Task: estimate the HSE06-D3(BJ)//r2SCAN+rVV10 result for the reaction Zr* + 4 F* + Hdmae(g) → Zr vacancy + ZrF3(dmae)(g) + HF(g) (dmae = 2-dimethylaminoethoxide) at a top Zr atom (originally bonded to 6 F; already out on the surface, 6.4 Å from its lattice site) on fluorine-terminated m-ZrO<sub>2</sub>(-111) with a F surface density of 18.0 nm⁻² (after surface restructuring, in a cell of 1.33 nm²) (remark: r2SCAN+rVV10 missed its lab check on which materials etch; the surface has many rebuilt forms, and lower ones may exist; the surface is metastable, as it has a lower form).
Answer: energy of the overall reaction per atom removed 2.21 eV